We ran optB88-vdW on GeHf2N4 (P21/m) (remark: doubtful) and found that its reciprocal of the direction-averaged inverse hole effective mass is 1.288 m_e.

When a sheet of In3Al2GaSe4Te2 (+1.5% uniaxial strain along a shortest lattice vector) is calculated with PBE+D4, the reciprocal of the direction-averaged inverse hole effective mass is 0.305 m_e.

When Ga4NP3 (P-4m2) (+2.25% shear deformation between [100] and [001]) is calculated with rev-vdW-DF2, the reciprocal of the direction-averaged inverse hole effective mass is 0.144 m_e.

We ran PBEsol on BaCaHf2O6 (Amm2) (remark: doubtful) and found that its reciprocal of the direction-averaged inverse hole effective mass is 2.041 m_e.

When ScGaO3 (P63/mmc) is calculated with LAK, the reciprocal of the direction-averaged inverse hole effective mass is 1.116 m_e.

We ran PBEsol+SOC on a 2D slab of WSSe (biaxially strained in plane by +0.8%) and found that its reciprocal of the direction-averaged inverse hole effective mass is 0.365 m_e, its E_strain is 1.823 meV/atom and its mean in-plane 2D stress (positive = tensile) is 1.291 N/m.

We ran mBJ on Ca2TiZrO6 (P4/mmm) (remark: doubtful) and found that its reciprocal of the direction-averaged inverse hole effective mass is 1.601 m_e.

We ran r2SCAN+rVV10 on Mo4S3Te5 (Cm) (-1.2% uniaxial strain along [010]) and found that its reciprocal of the direction-averaged inverse hole effective mass is 1.328 m_e, its E_strain is 1.465 meV/atom and its uniaxial stress (tension positive) is -1.782 GPa.

We ran PBEsol on Sr2ScNbO6 (P4/mmm) (remark: doubtful) and found that its reciprocal of the direction-averaged inverse hole effective mass is 0.747 m_e.

We ran PBEsol on In2Al3N5 (R3m) (under biaxial strain of -1% in the (0001) plane) and found that its reciprocal of the direction-averaged inverse hole effective mass is 0.555 m_e, its E_strain is 2.943 meV/atom and its mean in-plane normal stress in the tension-positive convention is -3.684 GPa.

When ScInGa2O6 (R3) is calculated with PBE (remark: doubtful), the reciprocal of the direction-averaged inverse hole effective mass is 2.005 m_e.

When vacancy-ordered double perovskite rubidium hexabromostannate (Fm-3m) (under biaxial strain of -2.25% in the (001) plane) is calculated with PBEsol (remark: doubtful), the reciprocal of the direction-averaged inverse hole effective mass is 0.956 m_e.